{"compound": "Ge(100)-(2×1), with one H on each dimer atom", "system": "etch step (*Ge)2GeCl2 → the surface without it + GeCl2(g) (GeCl2 leaving; once the site has reacted with 1 HCl), 1.28 nm² cell", "method": "rev-vdW-DF2//r2SCAN+rVV10", "remark": "r2SCAN+rVV10 missed its lab check on desorption", "reaction energy ΔE with the products at infinite separation [eV]": 1.96, "desorption energy E_des of the volatile product [eV]": 0.57}